DFT results

amorphous InGaZnO$_{4}$, Ga atom (neighbours O at 1.85, 1.85 and 1.90 Å; H at 1.60 Å; nearest metal Zn at 3.05 Å; 1.6 Å from the defect) at an O vacancy holding one H (charge +1; as H on metal; the missing O was bonded to 1 Ga and 2 Zn; nearest metals Ga at 1.7 Å, Zn at 2.2 Å, Zn at 2.3 Å, Ga at 3.2 Å and Ga at 3.4 Å) by DFT-r2SCAN (remark: not checked against measurements; a learned potential made the glass; without the cell's charged background, about 0.2 eV higher per unit of positive charge; with the core hole its sign may differ) => initial-state Ga 1s binding-energy shift (relative to its element's mean in the defect-free film) 0.19 eV, initial-state Ga 1s binding-energy shift (relative to the same atom without the defect) 0.52 eV
alpha-quartz silica, interstitial F atom adjacent to an interstitial H atom (F$_\text{i}$–H$_\text{i}$), total magnetic moment 1 μB for q = +1 and 0 μB for q = 0, metastable configuration at q = 0 by DFT-r2SCAN (remark: one charge would lose its carrier to a band; such energies were too low in their lab check) => vertical emission energy if radiative (electron capture at charge +1) 5.06 eV, vertical photoionization energy (hole release from charge +1) 1.55 eV